Simulation summary

At the HSE06 level, a (010)-oriented RhAsTe surface in Pca2_1 (12.3 Å thin film) shows a calculated electronic band gap of 0.78 eV. At the LDA level, a (100)-oriented Zr2Co2Sn surface in Cmmm (3.9 Å thin film) shows a calculated electronic band gap of 0.00 eV.